First-principles data

Formula & Symmetry & System & Theory & Remark & Result \\
\hline
Ga$_5$N$_2$As$_3$ & Cm & - & DFT (r2SCAN) & - & lattice parameter along the a axis 6.271 angstrom; unit-cell edge length b 18.79 angstrom; c-axis length 3.683 angstrom \\
L21 NbRu$_2$Al & - & neutral niobium-on-ruthenium antisite defect, pure-element reservoirs, 32-atom supercell & DFT-PBEsol & - & formation enthalpy 2.2 eV \\
wurtzite cadmium(II) telluride & - & (10-10) facet, d$_{slab}$ = 4.0 Å & DFT-PBEsol & - & surface energy 0.2 J/m2 \\
SnGeO$_4$ & P2$_1$/c & - & HSE06@PBE & - & calculated direct band gap 2.462 eV \\
TiZr & - & film with its surfaces parallel to the (100) planes, approximately 8 Å in thickness, {11-20}-oriented in the parent hexagonal frame, niobium in place of the outermost titanium & rSCAN & - & WF 3.5 eV \\
LiAsSe$_2$ & C2/m & (110) facet, d$_{slab}$ = 10.8 Å & DFT (LDA) & - & ionisation energy 5.3 eV \\
chromium monosilicide & P2$_1$3 & (001) facet, d$_{slab}$ = 11.4 Å & DFT-PBEsol & doubtful & mean density of states in a window of roughly ±0.2 eV centred on E$_F$ 1.038 states/eV per atom \\
niobium(IV) sulfide & P6$_3$/mmc & substitutional tantalum on the niobium site, substitution level 1/8 & PBE+D3(BJ) & doubtful: the cells may differ in a second way, such as a distortion that only some of them made, so their differences needn't come from the stated change & mean density of states in a window of roughly ±0.4 eV centred on E$_F$ 0.654 states/eV per atom \\